Computed values

Task: estimate the r2SCAN+rVV10 result for the reaction O-H* + Si2Cl6 + NH3 → O-Si(SiCl3)Cl2* + NH3·HCl (first ligand exchange; SiCl3 = trichlorosilyl) on α-cristobalite SiO2(101) at a hydroxyl coverage of 4.9 nm⁻² (one OH per silanol Si) (1.63 nm² cell) (remark: the saddle covers only part of the step; so low a frequency is only rough).
Answer: saddle-point imaginary-mode frequency (lower bound) 110 1/cm